First-principles data

SnTcF₆ (space group R3̄, #148)
functional: r²SCAN
electron occupation of the 2p subshell per fluorine atom: 5.6
barycentre of the filled part of the F 2p band referenced to the valence band edge E_v: -4.47 eV

K₃TlNp₂Te₆ (space group C2/m, #12)
functional: r2SCAN+rVV10
electron occupation of the 3p subshell per potassium atom: 6.0
occupied K 3p band centre relative to E_F: -13.88 eV
electron occupation of the 6s subshell per thallium atom: 1.8
occupied Tl 6s band centre relative to E_F: -4.30 eV
electron occupation of the 6p subshell per thallium atom: 1.3
electron occupation of the 6d subshell per neptunium atom: 2.2

KAuS₂ (space group P4/mbm, #127)
functional: r2SCAN+rVV10
mean atomic volume: 24 A^3/atom

PdSb4 (space group P21/c)
functional: r2SCAN+rVV10
D(E_F) with spin-orbit interaction: 0.36 per eV per atom

AgZn15 (space group P-6m2)
functional: r²SCAN
DOS at E_F: 0.17 per eV per atom

Yb₂RuOsO₆ (space group C2/m, #12)
functional: r²SCAN
magnetic moment: 0.4 μB per atom

CsTl₃In₂I₆ (space group C2/m, #12)
functional: r2SCAN+rVV10
electron occupation of the 5p subshell per cesium atom: 6.0
barycentre of the filled part of the Cs 5p band referenced to the valence band edge E_v: -8.13 eV
electron occupation of the 6s subshell per thallium atom: 2.0
barycentre of the filled part of the Tl 6s band referenced to the valence band edge E_v: -4.52 eV
electron occupation of the 6p subshell per thallium atom: 0.9
electron occupation of the 5s subshell per indium atom: 2.0

CaNiIrP₂ (space group I4̄m2, #119)
functional: r²SCAN
Ni NQCC (absolute value): 12.5 MHz
max. NQR freq. (Ni): 6.26 MHz
electric field gradient V_zz at P: 4.59 ×10²¹ V/m²
(V_xx − V_yy)/V_zz at the P site: 0.06

Cs₂RuBr₆ (space group Fm3̄m, #225)
functional: r2SCAN+rVV10
mean atomic volume: 33 A^3/atom

LaY2Ga (space group P4/mmm)
functional: r²SCAN
remark: metallic, and in good metals electrons carry most of the heat
bulk/shear modulus ratio: 1.51
speed of longitudinal sound waves: 3.90 km s⁻¹
transverse speed of sound: 2.31 km s⁻¹
mean acoustic wave velocity: 2.56 km s⁻¹
Debye temperature: 248 K
lower limit of lattice thermal conductivity: 0.50 W m-1 K-1

LaPd₃Bi₃ (space group P6₃/m, #176)
functional: r2SCAN+rVV10
ε_2 at 0.5 eV excluding the intraband (Drude) term: 59
ε_2 at 0.75 eV excluding the intraband (Drude) term: 45
ε_2 at 1 eV excluding the intraband (Drude) term: 34
ε_2 at 1.25 eV excluding the intraband (Drude) term: 26
ε_2 at 1.5 eV excluding the intraband (Drude) term: 22
ε_2 at 2 eV excluding the intraband (Drude) term: 16

Ta₆PtSn (space group Pm3̄, #200)
functional: r²SCAN
magnetization: 0.060 T
Fermi-level spin polarization: 18 %

langasite Ba₃Fe₃NbSi₂O₁₄
functional: r2SCAN+U
electron eff. mass (ab plane): 31 m0
electron effective mass along [001]: 5.7 m0

VFe₁₄Ge (space group Cmmm, #65)
functional: r²SCAN
minimum Fe–Fe interatomic distance: 2.45 angstrom
nearest-neighbour bond length d(Fe–Ge): 2.49 angstrom
nearest-neighbour bond length d(V–Fe): 2.49 angstrom

WSi₂O₆ (space group C2/c, #15)
functional: HSE06
calculated bandgap energy: 1.7 eV

AgAuSn (space group R3̄m, #166)
functional: r²SCAN
electron occupation of the 5p subshell per tin atom: 2.8
occupied Sn 5p band centre relative to E_F: -3.16 eV

Ba₃Sc₂PuO₉ (space group P3̄m1, #164)
functional: r2SCAN+U
size of the spin moment per plutonium atom with spin-orbit interaction included: 1.96 μ_B
net spin moment μ_S from a spin-orbit calculation: 1.94 μB per formula unit

Ti₃Co₄In (space group P4/mmm, #123)
functional: r²SCAN
DOS at E_F: 0.35 per eV per atom

Sr₃GaRhO₆ (space group R3̄c, #167)
functional: r²SCAN
electron occupation of the 4s subshell per gallium atom: 0.6
barycentre of the filled part of the Ga 4s band referenced to the valence band edge E_v: -6.21 eV
electron occupation of the 4p subshell per gallium atom: 0.8
barycentre of the filled part of the Ga 4p band referenced to the valence band edge E_v: -4.18 eV
electron occupation of the 4d subshell per rhodium atom: 7.3
barycentre of the filled part of the Rh 4d band referenced to the valence band edge E_v: -2.30 eV

Hf₅NbMn₆ (space group Immm, #71)
functional: r2SCAN + spin-orbit coupling
orbital magnetic moment of niobium with spins along the b axis: -0.020 μ_B
local orbital moment on Nb for spin quantisation along the a axis: -0.023 μ_B

WRh₆Sn (space group P4/mmm, #123), 119Sn Mössbauer spectrum
functional: r²SCAN
Sn IS vs. CaSnO₃ or SnO₂: 1.47 mm/s
ΔE_Q(Sn): -0.33 mm/s
electric field gradient V_zz at Sn: 3.99 ×10²¹ V/m²
(V_xx − V_yy)/V_zz at the Sn site: 0.00

Zr₃Rh₂ (space group P4/mmm, #123)
functional: r²SCAN
perceptual lightness L*: 78
CIE a*: 3
CIELAB b*: 12
CIELAB chroma C*: 12

TlHgVCl₄ (space group P2₁/m, #11)
functional: r2SCAN+U+rVV10
μ_V: 1.66 μ_B

Ba(BrO3)2·H2O (space group C2/c)
functional: r²SCAN
energy offset between the first and second valence bands: 0.00 eV